Calculated properties

With GGA-PBE, we obtain for Nb2RuWO8 [No. 2] an average bond length from Ru to its 6 closest atoms of 2.085 angstrom. With r2SCAN meta-GGA, we obtain for HfTaTiRuO8 [No. 2] an average bond length from Ru to its 6 closest atoms of 2.063 angstrom.